DFT results

According to r²SCAN, La2Pt2Si3Ge in Amm2 has a ΔEf of -1.10 eV per atom. At the optB88-vdW level, a nanosheet of MoTaS2Se2 in Pmc2_1, No. 26 (1-layer) (remark: doubtful: it includes the strain energy of another functional's geometry) shows a ΔEf of -0.87 eV per atom. At the LDA level, Ir2TaTi in P4/mmm, No. 123 (remark: doubtful: it includes the strain energy of another functional's geometry) shows a ΔEf of -0.72 eV per atom. According to N12, HfTlSe2Cl in P2_1/m, No. 11 (remark: doubtful: it includes the strain energy of another functional's geometry) has a ΔEf of -1.12 eV per atom. According to r2SCAN+D3(BJ), Sn3Zr2S7Se3 in Cm, No. 8 has a ΔEf of -1.03 eV per atom. According to SevenNet-l3i5 (machine-learned potential), GaZn2NO2 in Cmc2_1, No. 36 has a ΔEf of -1.13 eV per atom. At the GGA-PBEsol level, TiSe2 in Fd-3m shows a ΔEf of -1.11 eV per atom. At the vdW-DF2 level, Ga3NbTi4 in I4/mmm, No. 139 (remark: doubtful: it includes the strain energy of another functional's geometry) shows a ΔEf of -0.22 eV per atom. According to GGA-PBEsol, monoclinic VLaO4 has a ΔEf of -3.07 eV per atom. At the LDA level, V3Mo2Rh in P4/mmm (remark: doubtful: it includes the strain energy of another functional's geometry) shows a ΔEf of -0.18 eV per atom. According to HSE, MoPt2Ge3 in Pmc21 (remark: doubtful: it includes the strain energy of another functional's geometry) has a ΔEf of -0.49 eV per atom. At the HSE level, CuPdSc in Cmcm, No. 63 (remark: doubtful: it includes the strain energy of another functional's geometry) shows a ΔEf of -0.68 eV per atom. At the LDA level, Rb3RhCl6 in P-3m1 (remark: doubtful: it includes the strain energy of another functional's geometry) shows a ΔEf of -1.62 eV per atom. According to PET-OMAD-S (machine-learned potential), RhNb in P2/m, No. 10 has a ΔEf of -0.41 eV per atom. According to HSE, Co2TiP2 in P-3m1, No. 164 (remark: doubtful: it includes the strain energy of another functional's geometry) has a ΔEf of -0.66 eV per atom. According to GGA-PBEsol, CuAg5 in P-3m1, No. 164 has a ΔEf of 0.05 eV per atom. According to GGA-PBEsol, Al5Ir2NiCo2 in Cm, No. 8 has a ΔEf of -0.73 eV per atom. According to r²SCAN, Ti4CO3 in Pm-3m, No. 221 has a ΔEf of -2.24 eV per atom. According to PBEsol+D3(BJ), Ca3STe2 in P63/mmc has a ΔEf of -1.92 eV per atom. According to PBEsol+D3(BJ), ordered CuAl0.75Ga0.25Se0.5Te1.5 in P1, No. 1 (remark: doubtful: it includes the strain energy of another functional's geometry) has a ΔEf of -0.22 eV per atom. At the HSE level, MoKRbCl4Br2 in C2, No. 5 shows a ΔEf of -1.48 eV per atom. At the r2SCAN+D3(BJ) level, AuAsO4 in I-4, No. 82 shows a ΔEf of -0.77 eV per atom. According to r²SCAN, Au5Ag3Li3 in Cm, No. 8 has a ΔEf of -0.33 eV per atom. According to HSE, H2V2O5 in C2/m, No. 12 (remark: doubtful: it includes the strain energy of another functional's geometry) has a ΔEf of -2.04 eV per atom.